DFT results

Q: What does SevenNet-0 (machine-learned potential) give for V₂MnGeN [I4/mcm] (remark: doubtful: it relaxed to a cell whose proportions differ from the given one's by over 8%)?
A: The bulk modulus is 241 GPa.

Task: estimate the rVV10 result for the point defect v_Pt⁰ (next to 2 Ge and 10 Pt) in platinum germanide Pt₇Ge [Fm3̄m] (32-site supercell, μ_Ge at the Ge-rich limit) (remark: doubtful: it includes the strain energy of another functional's geometry).
Answer: formation energy -0.3 eV

Task: estimate the HSE06 result for the (100) facet of MgGaNO [Pca2₁] (d_slab = 8.4 Å).
Answer: theoretical Eg^dir 2.950 eV

Task: estimate the r2SCAN+SOC result for the (110) facet of Ca-La-Zn compound CaLa₄Zn₅ [P4/mmm] (d_slab = 7.8 Å) (remark: doubtful: it includes the strain energy of another functional's geometry).
Answer: surface formation energy 0.8 J/m²

Task: estimate the PBEsol result for the (100) facet of ordered BaS₀.₂Se₀.₈ [Immm] (d_slab = 4.6 Å).
Answer: theoretical VBM–CBM gap 2.5 eV

Q: What does r2SCAN+rVV10 give for Cl substituting for O (5-fold site) in Sr2MgTeO6 [C2/m] (1 in 24) (remark: doubtful: it includes the strain energy of another functional's geometry)?
A: The substitutional energy is 4.2 eV.

Q: What does PBEsol give for HfTi₂SiO₈ [Imm2]?
A: The ΔHf is -3.1 eV/atom.

Q: What does r2SCAN give for the point defect Si_O in ilmenite LiNbO₃ (1 out of 24)?
A: The substitutional energy is 7.6 eV.

Q: What does r2SCAN give for the point defect v_In⁰ in a sheet of indium niobium oxide InNbO₃ (periodic cell with 30 atoms) (remark: doubtful)?
A: The VBM depth below vacuum is 5.9 eV.

Q: What does r2SCAN give for D019 MoCo₃?
A: The density of states N(E) averaged over approximately EF ± 0.4 eV is 0.712 states/eV per atom, the spin polarization around the Fermi energy is 1.71 % and the largest local magnetic moment (spin contribution) is 0.817 μ_B.

Q: What does r2SCAN give for the point defect H_O (1-fold site) in alpha-V₂O₅ (with 10% hydrogen) (remark: doubtful)?
A: The c-axis lattice parameter is 4.067 Å and the average distance from the dopant site to its nearest neighbor is 1.638 Å.

Q: What does HSE06 give for the (100) facet of La-Ir-Au-Ga compound LaIrAuGa₂ [P4/nmm] (d_slab = 8.6 Å)?
A: The theoretical VBM–CBM gap is 0.0 eV.